Computed values

crystal & symmetry & system & theory & volume per atom [A^3/atom] \\
\hline
ZnMgO2 & #156 & +2% isotropic strain within the (0001) plane & SCAN & 11.9 \\
Y6C3Se2S & #12 & +0.5% isotropic strain within the (001) plane & r2SCAN+D3(BJ)-ATM & 19.8 \\
PdV5 & #65 & -2.25% uniaxial deformation along [001] & DFT-r2SCAN & 13.3 \\
YRuCu & Imma & +1% biaxial strain in the (001) plane & DFT-r2SCAN & 17.1 \\